Computed values

crystal & case & functional & remark & E_f + Em (lowest formation energy, long-range migration barrier), q = +1 [eV] \\
\hline
H at an interstitial site in amorphous In-Ga-Sn oxide (In:Ga:Sn = 4:1:1 at. ratio) & 155-atom sample no. 5, Fermi level at the conduction band minimum, against ½H2 & r²SCAN & a learned potential made the glass; the activation energy is too high, to judge by measurements on In-Ga-Zn oxides & -0.30 \\